{"compound": "AlBa2SbO6", "space_group": "Fm-3m", "method": "DFT-r2SCAN", "elastic constant C11 [GPa]": 249, "elastic constant C12 [GPa]": 125, "elastic constant C44 [GPa]": 145}
{"compound": "Cu6La2Sr", "space_group": "P6/mmm", "method": "DFT-r2SCAN", "elastic constant C11 [GPa]": 97.3, "elastic constant C12 [GPa]": 69.9, "elastic constant C13 [GPa]": 46.6, "elastic constant C33 [GPa]": 73.4, "elastic constant C44 [GPa]": 17.2}
{"compound": "CoMn2V3P6O24", "space_group": "P1", "method": "r²SCAN+U", "elastic constant C45 [GPa]": -6.6, "elastic constant C46 [GPa]": 0.4, "elastic constant C56 [GPa]": 4.5}
{"compound": "CaMg2In4", "space_group": "I4/mmm", "method": "DFT-r2SCAN", "elastic constant C11 [GPa]": 53.4, "elastic constant C12 [GPa]": 50.0, "elastic constant C13 [GPa]": 31.0, "elastic constant C33 [GPa]": 64.8, "elastic constant C44 [GPa]": 10.7, "elastic constant C66 [GPa]": 12.3}
{"compound": "La6C3F2", "space_group": "C2/m", "method": "DFT-r2SCAN", "elastic constant C46 [GPa]": 4.9}
{"compound": "ordered Hf0.5Zr0.5Al2", "space_group": "F-43m", "method": "DFT-r2SCAN", "elastic constant C11 [GPa]": 276, "elastic constant C12 [GPa]": 49.5, "elastic constant C44 [GPa]": 101}
{"compound": "C7H6AgF3N2O2", "space_group": "P-1", "method": "r²SCAN+rVV10", "elastic constant C45 [GPa]": 0.2, "elastic constant C46 [GPa]": 0.0, "elastic constant C56 [GPa]": 3.0}
{"compound": "Y6Sb2TeSe3", "space_group": "C2/m", "method": "r²SCAN+rVV10", "elastic constant C46 [GPa]": -12.2}